CO₂/Rh(111) adsorption system | detailed balance with unit sticking on rev-vdW-DF2 (remark: this method missed its lab check on binding energies) | log10(k_des/s⁻¹) at 200 °C 12.3 | log10(k_des/s⁻¹) at 300 °C 12.4 | log10(k_des/s⁻¹) at 400 °C 12.5
HCHO adsorbed on Si-terminated Mo5Si3(110) | detailed balance with unit sticking on optB88-vdW//rev-vdW-DF2 (remark: the same calculation in rev-vdW-DF2 missed its lab check on binding energies) | log10(k_des/s⁻¹) at 200 °C -1.6 | log10(k_des/s⁻¹) at 300 °C 1.7 | log10(k_des/s⁻¹) at 400 °C 4.1
cyclo-CH(SiCl₃)CHCHCHCH adsorbed on the Co/Si-terminated CoSi₂(110) surface | detailed balance with unit sticking on optB88-vdW//rev-vdW-DF2 (remark: the same calculation in rev-vdW-DF2 missed its lab check on binding energies) | log10(k_des/s⁻¹) at 200 °C 3.6 | log10(k_des/s⁻¹) at 300 °C 6.3 | log10(k_des/s⁻¹) at 400 °C 8.3
Al(N(CH₃)₂)2Br on Al/Sc-terminated Al₃Sc(111) | detailed balance with unit sticking on r²SCAN+rVV10//rev-vdW-DF2 (remark: the same calculation in rev-vdW-DF2 missed its lab check on binding energies) | log10(k_des/s⁻¹) at 200 °C -3.6 | log10(k_des/s⁻¹) at 300 °C 0.4 | log10(k_des/s⁻¹) at 400 °C 3.2
CoCp(CO)2 adsorbed on Co(0001) | detailed balance with unit sticking on rev-vdW-DF2 (remark: this method missed its lab check on binding energies) | log10(k_des/s⁻¹) at 200 °C -8.3 | log10(k_des/s⁻¹) at 300 °C -3.6 | log10(k_des/s⁻¹) at 400 °C -0.3
CH₃CH₂CH₂CH₃/Ru(0001) adsorption system | detailed balance with unit sticking on optB88-vdW//rev-vdW-DF2 (remark: the same calculation in rev-vdW-DF2 missed its lab check on binding energies) | log10(k_des/s⁻¹) at 200 °C 9.3 | log10(k_des/s⁻¹) at 300 °C 10.4 | log10(k_des/s⁻¹) at 400 °C 11.1
Al(CH3CH(CH2)CH3)2Cl adsorbed on Al/Rh-terminated RhAl(110) | detailed balance with unit sticking on optB88-vdW//rev-vdW-DF2 (remark: the same calculation in rev-vdW-DF2 missed its lab check on binding energies; an adsorbate has partly split) | log10(k_des/s⁻¹) at 200 °C -4.3 | log10(k_des/s⁻¹) at 300 °C -0.3 | log10(k_des/s⁻¹) at 400 °C 2.5
SiH3N(CH3)2 adsorbed on Ru/Si-terminated CsCl-type RuSi(110) | detailed balance with unit sticking on RPBE//rev-vdW-DF2 (remark: the same calculation in rev-vdW-DF2 missed its lab check on binding energies) | log10(k_des/s⁻¹) at 200 °C 9.9 | log10(k_des/s⁻¹) at 300 °C 11.5 | log10(k_des/s⁻¹) at 400 °C 12.5